When a surface Co atom (bonded to H and 7 Si, and to C of the adsorbate; 0.4 Å below the adsorbate-free surface's top heavy atom) beside intact adsorbed MgCp2 on pristine CoSi$_{2}$(111) terminated by a complete Si–Co–Si triple layer (surface concentration Γ = 0.91 nm⁻²) is calculated with r2SCAN on r2SCAN+rVV10 geometries (remark: partly dissociated, with a bond stretched by over 18%), the atoms-in-molecules (AIM) charge on Co in the ground state is -0.75 e and the final-state Bader charge of Co, including the core-hole charge is -0.51 e.